Relaxed structures from a DFT study of AlCl adsorbed on Al/Cu-terminated θ-CuAl2(101)

They can include metastable forms and reference structures, such as a clean host or a free molecule. Learned potentials proposed many of the starting structures, and made any amorphous part.

A slab (Al49ClCu24), relaxed in rev-vdW-DF2 with the first 30 atoms held:
74
Lattice="12.0884 0 0 -3.0221 11.6434 0 0 0 22.5" pbc="T T F"
Al 3.979 2.763 6
Al 10.023 2.763 6
Al 0.957 6.644 6
Al 7.001 6.644 6
Al -2.065 10.525 6
Al 3.979 10.525 6
Cu 0 1.254 6.348
Cu 6.044 1.254 6.348
Cu 3.022 5.135 6.348
Cu 9.066 5.135 6.348
Cu 0 9.016 6.348
Cu 6.044 9.016 6.348
Al 0.957 3.626 6.696
Al 7.001 3.626 6.696
Al 3.979 7.507 6.696
Al 10.023 7.507 6.696
Al 0.957 11.388 6.696
Al 7.001 11.388 6.696
Al 2.065 1.235 7.896
Al 8.11 1.235 7.896
Al -0.957 5.116 7.896
Al 5.088 5.116 7.896
Al 2.065 8.997 7.896
Al 8.11 8.997 7.896
Cu 3.022 3.607 8.244
Cu 9.066 3.607 8.244
Cu 0 7.488 8.244
Cu 6.044 7.488 8.244
Cu 3.022 11.369 8.244
Cu 9.066 11.369 8.244
Al 5.068 2.082 8.589
Al 11.104 2.073 8.602
Al 2.042 5.955 8.589
Al 8.092 5.965 8.59
Al -0.969 9.847 8.617
Al 5.081 9.841 8.586
Al 7.001 3.568 9.741
Al 3.989 7.439 9.738
Al 0.968 3.563 9.76
Al 10.029 7.452 9.762
Al 0.971 11.347 9.76
Al 7.005 11.333 9.775
Cu 3.013 9.797 10.118
Cu 3.012 2.049 10.159
Cu 9.038 2.029 10.164
Cu -0.017 5.926 10.151
Cu 6.031 5.928 10.151
Cu 9.053 9.813 10.153
Al 7.014 0.509 10.415
Al 0.939 0.511 10.501
Al 3.984 4.379 10.504
Al 10.026 4.371 10.51
Al 0.968 8.272 10.525
Al 7.016 8.265 10.513
Al 2.012 5.863 11.65
Al 8.07 5.884 11.646
Al 5.037 9.744 11.646
Al 5.037 1.974 11.716
Al 11.062 1.978 11.67
Al -0.987 9.784 11.679
Cu 2.991 0.437 12.021
Cu 0.004 4.297 12.031
Cu 6.051 4.311 12.023
Cu 3.041 8.178 12.001
Cu 9.096 8.2 12.041
Cu 9.017 0.413 12.111
Al 7.743 2.588 12.316
Al -1.355 6.407 12.338
Al 4.674 6.397 12.338
Al 7.742 10.318 12.348
Al 1.776 10.432 12.302
Al 1.639 2.515 12.368
Al 6.873 0.186 13.417
Cl 6.842 0.175 15.552

A slab (Al49ClCu24), relaxed in rev-vdW-DF2 with the first 30 atoms held:
74
Lattice="12.0884 0 0 -3.0221 11.6434 0 0 0 22.5" pbc="T T F"
Al 3.979 2.763 6
Al 10.023 2.763 6
Al 0.957 6.644 6
Al 7.001 6.644 6
Al -2.065 10.525 6
Al 3.979 10.525 6
Cu 0 1.254 6.348
Cu 6.044 1.254 6.348
Cu 3.022 5.135 6.348
Cu 9.066 5.135 6.348
Cu 0 9.016 6.348
Cu 6.044 9.016 6.348
Al 0.957 3.626 6.696
Al 7.001 3.626 6.696
Al 3.979 7.507 6.696
Al 10.023 7.507 6.696
Al 0.957 11.388 6.696
Al 7.001 11.388 6.696
Al 2.065 1.235 7.896
Al 8.11 1.235 7.896
Al -0.957 5.116 7.896
Al 5.088 5.116 7.896
Al 2.065 8.997 7.896
Al 8.11 8.997 7.896
Cu 3.022 3.607 8.244
Cu 9.066 3.607 8.244
Cu 0 7.488 8.244
Cu 6.044 7.488 8.244
Cu 3.022 11.369 8.244
Cu 9.066 11.369 8.244
Al 5.064 2.074 8.589
Al 11.114 2.084 8.59
Al 2.054 5.966 8.618
Al 8.104 5.96 8.586
Al -0.985 9.835 8.602
Al 5.068 9.845 8.588
Al 7.011 3.558 9.738
Al 7.001 11.33 9.741
Al 0.963 3.571 9.762
Al 3.994 7.466 9.761
Al 10.027 7.451 9.775
Al 0.968 11.326 9.76
Cu 6.035 5.916 10.119
Cu 3.005 2.045 10.151
Cu 9.053 2.047 10.151
Cu -0.013 5.931 10.153
Cu 3.012 9.812 10.159
Cu 9.038 9.791 10.164
Al 7.015 8.271 10.414
Al 0.959 0.489 10.51
Al 7.006 0.498 10.504
Al 3.99 4.391 10.525
Al 10.038 4.384 10.513
Al 0.94 8.273 10.501
Al 5.034 1.982 11.65
Al 11.092 2.002 11.646
Al 8.059 5.862 11.646
Al 2.035 5.902 11.678
Al -1.026 9.741 11.669
Al 5.038 9.737 11.715
Cu 3.026 0.416 12.031
Cu 9.073 0.429 12.023
Cu 0.03 4.318 12.041
Cu 6.063 4.296 12.001
Cu 2.991 8.199 12.021
Cu 9.018 8.175 12.11
Al 1.667 2.525 12.338
Al 7.695 2.515 12.338
Al -1.325 6.436 12.348
Al 4.796 6.549 12.302
Al 7.743 10.351 12.315
Al 1.639 10.277 12.368
Al 6.873 7.948 13.413
Cl 6.84 7.937 15.549
